DFT results

* reaction Ru(Me-amd)2(CO)2* → Ru(CH3NC(CH3)NCH2)(Me-amd)(CO)2* + H* on Ru(0001) precovered with 5.7 CO per nm², 1.59 nm² cell, Me-amd: N,N'-dimethylacetamidinate: harmonic transition-state theory on optB88-vdW//rev-vdW-DF2 (remark: the same calculation in rev-vdW-DF2 missed its lab check on clean surfaces' barriers; may be too fast, as any rise to the separated fragments isn't counted) log10 of the forward rate constant in s⁻¹ (200 °C) 7.3, log10 of the forward rate constant in s⁻¹ (300 °C) 8.3, log10 of the forward rate constant in s⁻¹ (400 °C) 9.0, log10 of the reaction probability per collision from the gas (300 °C, if the layer doesn't block it) 0.0
* bare rutile TiO2(110), ordered monolayer of the carboxylic acid C7HF5O2 (R-COOH → RCOO* + H*, R = pentafluorophenyl, H* on a surface anion), 2.61 molecules per nm², 1 per cell: BEEF-vdW on rev-vdW-DF2 geometries (remark: this kind of calculation missed its lab check; sensitive to the slab's thickness; such changes were mostly too negative) change in work function on coating (the step in the vacuum level, with no band bending) -0.52 eV
* wurtzite AlN (space group P63mc), Ge on Al's site next to Hf on Al's site, in its lowest form at each charge: DD-r2SCAN (remark: not checked against measurements) transition level above valence band (-1/-2) 5.99 eV, pressure coefficient of the transition level's height above the valence band (-1/-2) 14 meV/GPa, pressure coefficient of the transition level's depth below the conduction band (-1/-2) 30 meV/GPa
* H2 adsorbed on Ni-terminated δ-Ni2Si(100) (axes b < a < c) precovered with 11.5 H per nm², 1.05 nm² cell: rev-vdW-DF2 shortest bond from adsorbate H to surface Ni 1.64 Å, H-H bond length within the adsorbate 0.84 Å